Simulation summary

amorphous SiO2 with 4.1 OH per nm², N atom (in a molecule with no bond to the surface; bonded to 2 H and C; accepting an H bond from O) of intact adsorbed (3-aminopropyl)triethoxysilane, coverage 0.69 per nm²; PBEsol ΔSCF on r2SCAN+rVV10 geometries (remark: not checked against measurements; one small patch, and a learned potential made the glass; the surface is metastable, as it has a lower form); core-level N 1s binding-energy shift (relative to N bonded to 2 H and C in gaseous APTES): 0.45 eV
non-crystalline HfO2 carrying 6.7 OH per nm² of surface, N atom (bonded to 2 C and Hf) of intact adsorbed HfCp(NMe2)3, surface concentration Γ = 0.84 nm⁻²; r2SCAN ΔSCF on r2SCAN+rVV10 geometries (remark: not checked against measurements; one small patch, and a learned potential made the glass; at best metastable, as a reacted form is lower; a bond of the surface opens); N 1s core-level shift (CLS) from the N site with 2 C and one Hf as bonded neighbors in gas-phase Hf(C5H5)(NMe2)3: -0.75 eV; initial-state component of the N 1s chemical shift with respect to N with one Hf and 2 C neighbours in cyclopentadienyl tris(dimethylamino)hafnium vapour: 0.03 eV; final-state component of the N 1s CLS vs N bonded to 2 C and Hf in HfCp(NMe2)3(g): -0.78 eV
bare (100)-oriented silicon surface with asymmetric dimers in a primitive (2×2) pattern, N atom (bonded to 2 C and Si) of intact adsorbed SiH3(NiPr2), surface concentration Γ = 0.85 nm⁻²; r2SCAN ΔSCF on r2SCAN+rVV10 geometries (remark: not checked against measurements; at best metastable, as a reacted form is lower); N 1s photoelectron binding-energy shift ΔEb, taking N bonded to 2 C and Si in gaseous SiH3(NiPr2) as zero: 0.10 eV; initial-state part of the N 1s shift (relative to N bonded to 2 C and Si in gaseous SiH3(NiPr2)): 1.82 eV; final-state (screening) part of the N 1s shift (relative to N bonded to 2 C and Si in gaseous SiH3(NiPr2)): -1.72 eV
(2×2)-O/Ru(0001) (0.25 ML, hcp hollow), N atom (bonded to 2 C and Mo; N-C 1.46 Å, N-Mo 1.96 Å) of intact adsorbed Mo(NMe2)4, surface concentration Γ = 0.99 nm⁻²; RPBE ΔSCF on r2SCAN+rVV10 geometries (remark: not checked against measurements; partly dissociated, with a bond stretched by over 18%); core-level N 1s binding-energy shift (relative to N bonded to 2 C and Mo in gaseous Mo(NMe2)4, after adding the adsorbate-free surface's work function): 0.14 eV
(0001)-oriented β-Si3N4 with surface concentrations of 6.0 × 10¹⁴ NH2/cm² and 6.0 × 10¹⁴ NH/cm², N atom (in C7H13HfN2; bonded to 2 C and Hf; accepting an H bond from N) of the adsorbed product of the step N-Hf(C5H5)(NMe2)2* + NH3 → N-Hf(C5H5)(NH2)(NMe2)* + HNMe2 (earlier: HfCp(NMe2)3 binds at N-H and loses NMe2 as HNMe2), surface concentration Γ = 0.67 nm⁻²; PBEsol ΔSCF on r2SCAN+rVV10 geometries (remark: not checked against measurements; the product may have lower forms); N 1s core-level shift (CLS) from the N site with 2 C and one Hf as bonded neighbors in gas-phase Hf(C5H5)(NMe2)3: -1.19 eV
disilicon dinitride oxide (Cmc21), nearest-neighbor Va_O–Al_Si pair, charge +1, atom: N with 2 Si at 1.70 to 1.71 Å and 1 Al at 1.75 Å, 1.7 Å from the defect; r2SCAN ΔSCF (remark: such values missed their lab check); N 1s binding energy shift with respect to the pristine bulk: 0.16 eV; N 1s initial-state CLS vs. defect-free bulk: 0.23 eV; final-state contribution to the N 1s core-level shift relative to the perfect crystal: -0.07 eV